Simulation summary

amorphous AlOF model, ligand transfer F* + AlCl(CH3)2 → Cl* + AlF(CH3)2, which hands Cl to a top Al atom (originally bonded to 4 F and 2 O), 1.39 nm² supercell / ωB97M-V//r2SCAN+rVV10 (remark: not checked against measurements; one site of one small amorphous model; the starting site has a lower form) / ΔE of the deepest bound state found vs. the separated reactants -2.16 eV / reaction energy from the most strongly bound state found to the separated products 2.37 eV
ZnF₂(110) with an extra ZnF₂ formula unit, ligand transfer F* + AlCl(CH3)2 → CH3* + AlFCl(CH3), which hands CH3 to the added Zn atom (originally bonded to 5 F), 1.65 nm² supercell / rev-vdW-DF2//r2SCAN+rVV10 (remark: not checked against measurements) / ΔE of the deepest bound state found vs. the separated reactants -3.25 eV
GaF₃(011̄2) with an extra GaF₃ formula unit, ligand transfer F* + SiCl2(CH3)2 → Cl* + SiFCl(CH3)2, which hands Cl to the added Ga atom (originally bonded to 6 F), 2.01 nm² supercell / ωB97M-V//r2SCAN+rVV10 (remark: not checked against measurements) / ΔE of the deepest bound state found vs. the separated reactants -2.13 eV
α-AlF₃(011̄2) at its sixfold-coordinated site, ligand transfer F* + SiHCl(CH3)2 → Cl* + SiHF(CH3)2, which hands Cl to a top Al atom (originally bonded to 6 F), 1.92 nm² supercell / rev-vdW-DF2//r2SCAN+rVV10 (remark: not checked against measurements) / ΔE of the deepest bound state found vs. the separated reactants -1.46 eV / reaction energy from the most strongly bound state found to the separated products 1.44 eV
β-ZrF₄(100) slab, ligand transfer F* + Hhfac → hfac* + HF, which hands hfac to a top Zr atom (originally bonded to 6 F), 1.54 nm² supercell / HSE06-D3(BJ)//r2SCAN+rVV10 (remark: not checked against measurements) / ΔE of the deepest bound state found vs. the separated reactants -1.20 eV / reaction energy from the most strongly bound state found to the separated products 0.69 eV
GaN(0001), with three F for every four top Ga atoms, ligand transfer F* + SiHCl(CH3)2 → Cl* + SiHF(CH3)2, which hands Cl to a top Ga atom (originally bonded to 3 N and 3 F), 1.40 nm² cell / rev-vdW-DF2//r2SCAN+rVV10 (remark: not checked against measurements; the polar slab has an unscreened field) / ΔE of the deepest bound state found vs. the separated reactants -1.85 eV
amorphous HfO₂ (6.7 F nm⁻²), ligand transfer F* + HI → I* + HF, which hands I to a top Hf atom (originally bonded to 5 F and 1 O), 1.19 nm² supercell / HSE06-D3(BJ)//r2SCAN+rVV10 (remark: not checked against measurements; one patch of a glass that a learned potential made; the surface is metastable, as it has a lower form) / ΔE of the deepest bound state found vs. the separated reactants -0.96 eV / reaction energy from the most strongly bound state found to the separated products 0.94 eV
ZrO₂(1̄11) (monoclinic, fluorinated surface, 18.0 F/nm²), ligand transfer F* + In(CH3)3 → CH3* + InF(CH3)2, which hands CH3 to a top Zr atom (originally bonded to 5 F and 3 O), 1.33 nm² supercell / r2SCAN+rVV10 (remark: not checked against measurements; the starting site has a lower form; the surface is metastable, as it has a lower form) / ΔE of the deepest bound state found vs. the separated reactants -1.43 eV / reaction energy from the most strongly bound state found to the separated products 2.42 eV
HfF4(100), ligand transfer F* + WCl6 → Cl* + WFCl5, which hands Cl to a top Hf atom (originally bonded to 6 F), 1.52 nm² cell / r2SCAN+rVV10 (remark: not checked against measurements) / ΔE of the deepest bound state found vs. the separated reactants -1.04 eV / reaction energy from the most strongly bound state found to the separated products 1.02 eV